Calculated properties

Task: estimate the RPBE ΔSCF on r²SCAN+rVV10 geometries result for a surface Ir atom (bonded to 9 Ir, and to O of the adsorbate; 0.1 Å above the adsorbate-free surface's top heavy atom) beside intact adsorbed HCOOH on Ir(111) (clean surface) (adsorbate coverage of 0.98 per nm²).
Answer: core-level Ir 4f7/2 binding energy (from the Fermi level, calibrated to one measured line) 60.67 eV and core-level Ir 4f7/2 binding-energy shift (relative to the substrate's own line) -0.14 eV